Q: What does r2SCAN+rVV10//rev-vdW-DF2 give for CH₃CH(CH₃)OH(ads) → CH₃CH(CH₃)O(ads) + H(ads) on Ru(0001) at a Cl precoverage of 5.9 nm⁻² (1.02 nm² of surface per periodic cell) (remark: the same calculation in rev-vdW-DF2 missed its lab check on clean surfaces' barriers)?
A: The activation barrier from the adsorbed reactant is 1.10 eV and the energy of the transition state less that on the clean surface, both relative to the gas is 0.27 eV.